Simulation summary

MgCd4Hg3S8 (P3m1), Al substituting for Hg (site 3 of 3), 1 in 9 by r²SCAN (remark: doubtful) → net spin magnetic moment per cell 0.333 μB, largest on-site spin moment 0.027 μB